When As2 La1 Pd2 in I4/mmm, no. 139 (-2% biaxial strain in the (001) plane) is calculated with DFT (LDA), the computed bandgap energy is 0.00 eV. When unstrained As2 La1 Pd2 (ThCr2Si2 type, collapsed tetragonal, I4/mmm) is measured, the band gap is 0 eV (a metal, no gap).
We ran DFT (LDA) on In2AsSb in P3m1 (remark: doubtful: it includes the strain energy of another functional's geometry) and found that its heat of formation is -0.11 eV atom⁻¹.